| crystal | system | method | remark | result |
|---|---|---|---|---|
| the gas-phase dissociative ionization e⁻ + SiH → Si⁺ + H + 2 e⁻ | - | r2SCAN-D4//ωB97X-D3(BJ) | not checked against measurements | minimum energy thermochemically required for the reaction at 0 K 11.30 eV |
| OH-terminated MgO(111) with a bridging OH density of 13.1 nm⁻² | C atom (in C2F3O2; bonded to 3 F and C) of the adsorbed product of the step OH* + CF3COOH → O2CCF3* + H2O, adsorbed at an areal density of 1.09/nm² | r2SCAN ΔSCF on r2SCAN+rVV10 geometries | not checked against measurements; the product may have lower forms; less sure, as electrons probably drifted into a level that the hole pulls down | chemical shift ΔE$_b$ of the carbon 1s binding energy relative to carbon bonded to 3 fluorine atoms and to carbon in CF$_3$COOH vapour -3.16 eV; final-state contribution to the C 1s core-level shift relative to C bonded to 3 F and C in gas-phase CF$_3$COOH -1.19 eV |
| adatom-bearing Cu(111) | reaction Cu* + CH3COOH(g) → Cu(CH3COO)* + 0.5 H2(g) at the added Cu atom (originally bonded to 3 Cu), lateral cell area of 1.37 nm² | RPBE//r2SCAN+rVV10 | not checked against measurements | reaction energy of the ligand's uptake -0.25 eV |
| the reaction CH3CHCHC(CH3)O* → CH3CCHC(CH3)O* + H* on Mo(110) | - | harmonic transition-state theory on rev-vdW-DF2 | this method missed its lab check on barriers | log10(k$_1$/s⁻¹), forward step, T = 200 °C 10.7; log10(k$_1$/s⁻¹), forward step, T = 300 °C 11.2; log10(k$_1$/s⁻¹), forward step, T = 400 °C 11.5; common logarithm of the rate constant of the back reaction in s⁻¹ per site, at 300 °C and unit coverages 3.5; log₁₀ of the surface reaction probability per collision from the gas phase at 300 °C 0.0 |